Calculated properties

We ran PET-OMat-S (machine-learned potential) on Ir4Pt2NiRhAl4 (I4mm) and found that its K_0 is 218 GPa.

When ScBr2I (Cmcm) is calculated with DFT (PBEsol), the K_0 is 11 GPa.

We ran PET-OMAD-S (machine-learned potential) on Li₄OI₂ (I4/mmm, No. 139) and found that its K_0 is 28 GPa.

When Bi₅SbWO₁₂ (P1, No. 1) is calculated with DFT (PBEsol), the K_0 is 79 GPa.

When Pb₃GeSe₄ (P4/mmm, No. 123) is calculated with PET-OMat-S (machine-learned potential), the K_0 is 49 GPa.

We ran EAM (force field) on Co₃Ni₂Pt (P4/mmm, No. 123) and found that its K_0 is 183 GPa.

We ran MACE-MPA-0 (machine-learned potential) on ordered Ba₀.₂Sr₀.₂Ca₀.₆Te (Cm, No. 8) and found that its K_0 is 34 GPa.

We ran PET-OMat-S (machine-learned potential) on CaMg6Sc (P-6m2) and found that its K_0 is 34 GPa.